Computed values

With DFT (PBEsol), we obtain for Ca₂Mg₁₀AlIn₂Ga (C2, No. 5) (remark: doubtful: the cell and its end members may not have kept one structure) an energy of mixing from CaMg5InGa and CaMg5AlIn in the C2/c structure of -0.221 meV/atom.